bare θ-TaN(0001), ending in Ta, surface Ta atom (bonded to 6 N; 2.9 Å below the surface's top heavy atom; one of 12 alike) | r2SCAN ΔSCF on r2SCAN+rVV10 geometries (remark: its lab check passed, but had no case like this; its calibration, in a metal, may not carry over) | Ta 4f7/2 binding energy (referenced to the Fermi level, calibrated to one measured line): 23.29 eV